Computed values

When the Li<sub>Mn</sub> defect in manganese monotelluride (MnTe) in P-3m1 (on 1 of 18 sublattice sites) is calculated with GGA-PBEsol, the a-axis lattice constant is 4.000 Å, the c lattice constant is 6.222 Å, the ⟨d<sub>NN</sub>⟩ (dopant site, 8-fold coordination) is 2.880 Å and the volume change per atom is 0.384 %.